When one HF molecule in amorphous SiOCN (hydrogen content 11 at.%, cell composition Si₄₀O₄₀N₁₈C₁₀H₁₄) (lowest-energy interstitial site of one cell, centre 2.18 Å from the nearest pristine host atom, shortest contact with the host H···O 1.50 Å, static configuration) is calculated with r2SCAN+rVV10 (remark: the glass is a bond-switching model; for the intact gas, which may also react with the glass), the net AIM charge on the molecule is -0.06 e, the molecular bond length is 0.979 Å, the maximum atomic displacement of the glass is 0.26 Å and the host strain energy is 0.10 eV.